Simulation summary

a calculation of effective masses (r²SCAN on HSE06's structure, without spin-orbit coupling) predicts that triclinic Ho12 S28 Si5 in P1 has a density-of-states mass of the electrons of 2.04 mₑ, a density-of-states mass of the holes of 5.40 mₑ, a mean hole mass of 3.78 mₑ, an electrons' least distance to the next band, among the states near their edge of 0.30 eV, an electron mass in the lightest direction of 1.23 mₑ and an electron mass in the heaviest direction of 4.78 mₑ.